Simulation summary

crystal, case, functional, remark, "minimum segregation energy over all sites, relative to a substitutional site in bulk NiSi (negative if bound) [eV]"
C on the Si site at the (110) twin boundary in MnP-type NiSi, one solute atom per 0.68 nm², RPBE, not checked against measurements; the solute relaxes over 1 Å off that site, -0.51